First-principles data

Q: What does r2SCAN+rVV10 give for monoclinic ordered GeSe$_{0.5}$Te$_{0.5}$ [P2$_1$/m] (shear strain of +1.2% between the [010] and [100] directions)?
A: The mean distance to the nearest neighbour is 2.624 Å, the shortest distance from Te to its first shell of neighbours is 2.789 Å and the longest distance from Te to its first shell of neighbours is 3.404 Å.

Task: estimate the PBE+D3(BJ) result for orthorhombic ordered W$_{0.25}$Mo$_{0.75}$S$_2$ [Pmm2] (ε$_{biax}$ = +2% in the (010) plane, all other strains zero).
Answer: mean distance to the nearest neighbour 2.414 Å, shortest distance from W to its first shell of neighbours 2.411 Å and longest distance from W to its first shell of neighbours 2.419 Å